Simulation summary

DFT-LDA predicts that a Bi substitutional on Se (BiSe) in B3 BeSe (1-in-27 replacement) (remark: doubtful) has a net spin moment of the cell of 0.250 μB and a largest spin moment on one atom of 0.049 μB.

r2SCAN+D3(BJ) gives Te substituting for S (next to 1 Ta and 2 V) in Ta2WVS8 in Pmm2 (1 in 16) a density of states within about 0.4 eV of the Fermi level of 0.290 states/eV per atom, a spin polarisation near the Fermi level of -6.81 %, a net spin moment of the cell of 3.894 μB and a largest spin moment on one atom of 1.296 μB.

SCAN predicts that Fe12CoNiPt2 in I4/mmm, No. 139 (remark: doubtful: it includes the strain energy of another functional's geometry) has a formation energy of -0.20 eV/atom.

r2SCAN+rVV10 predicts that a Ru substitutional on Ir (RuIr) in Ca2IrNiO6 in C2/m, No. 12 (1-in-4 replacement) has a net spin moment of the cell of 17 μB and a largest spin moment on one atom of 1.723 μB.

HSE06 hybrid DFT gives a Nb substitutional on vanadium (Nb(V)) (site 2 of 2) in V2WMoSi8 in P2/m, No. 10 (1-in-4 replacement) (remark: doubtful: it includes the strain energy of another functional's geometry) a substitution energy of 0.05 eV.

r2SCAN meta-GGA predicts that a neutral vacancy on the Ag sublattice (VAg) in Au2AgAl in P4/mmm, No. 123 (32-atom supercell, elemental reference states) has a formation energy of 0.69 eV.

PET-OMat-S (machine-learned potential) predicts that Mg2Pb2SnS5 in R3m (remark: without LO-TO splitting) has a highest zone-center phonon of 314 cm-1.

r2SCAN meta-GGA gives the (100) surface of Mg6CuZn in I4/mmm (6.6 Å film) a mean distance to the nearest neighbour of 2.816 Å, a distance between the film's outermost nuclei of 4.649 Å and a shortest distance between two atoms of 2.602 Å.

HSE06 hybrid DFT predicts that a Ge substitutional on Al (GeAl) (site 1 of 2) in ordered Sc0.625Al0.375N in P2/m, No. 10 (1-in-6 replacement) has a theoretical widest gap near the Fermi level of 1.436 eV and a theoretical gap between filled and empty levels of 0.000 eV.

r2SCAN+SOC predicts that the (10-10) surface of MgLaCu2 in P63/mmc (7.9 Å film) (remark: doubtful) has a density of states within about 0.2 eV of the Fermi level of 0.704 states/eV per atom.

DFT (PBEsol) predicts that a neutral Sn-on-Ti antisite (8-fold site) in Ti5Sn3O in P63/mcm (36-atom cell, from the pure elements) has a formation energy of 2.46 eV.

r2SCAN meta-GGA gives Mn4AlC2As in P-6m2, No. 187 a magnetic moment of 1.13 μB/atom.

r2SCAN meta-GGA gives CrTiWN3 in P3m1 a lattice constant a of 2.825 Å and a lattice constant c of 8.153 Å.

DFT (PBEsol) predicts that GeC in Cmc21, No. 36 has a volume of 11.9 Å³/atom.

DFT-LDA predicts that Ta3Ni2 in I4/mmm, No. 139 has a density of states within about 0.4 eV of the Fermi level of 0.806 states/eV per atom.

HISS gives a (001) film of Ta3Mo (about 11 Å thick ({332} on the underlying cubic axes)) a theoretical band gap of 0.00 eV.

DFT (PBEsol) gives the (0 0 1) Zr2Ta3C5 surface in I4/mmm, No. 139 (d_slab = 11.3 Å) a theoretical band gap of 0.00 eV.

HSE06 hybrid DFT predicts that the (1 0 1) TiTa2Ru5Al2 surface in P4/mmm, No. 123 (d_slab = 12.1 Å) has a work function of 3.92 eV.

HSE06 hybrid DFT gives wurtzite MgTe a theoretical widest gap near the Fermi level of 3.319 eV and a theoretical gap between filled and empty levels of 3.319 eV. In the lab, MgTe (P63mc) shows a band gap of 3.49 eV (β, wurtzite, direct).

r2SCAN+SOC gives PdV2S2Se4 in C2/m, No. 12 a density of states within about 0.2 eV of the Fermi level of 0.262 states/eV per atom.

HSE12s gives the (110) surface of MgAg2Cu in Fm-3m (8.9 Å film) (remark: doubtful: the k-mesh, or the interpolation on it, may be too coarse) a work function of 4.01 eV.

HSE06 hybrid DFT gives a Ga substitutional on Al (GaAl) in NbAuAl in P-6m2, No. 187 (1-in-12 replacement) (remark: doubtful: it includes the strain energy of another functional's geometry) a substitution energy of 0.17 eV.

AM05 predicts that a vanadium substitutional on Ti in perovskite Ti3AlC (1-in-24 replacement) (remark: doubtful: it includes the strain energy of another functional's geometry) has a substitution energy of 0.70 eV.

DFT (PBEsol) gives an In substitutional on Au (InAu) (site 1 of 2) in Ba8RhAu4 in R-3m, No. 166 (1-in-8 replacement) a density of states within about 0.4 eV of the Fermi level of 0.784 states/eV per atom.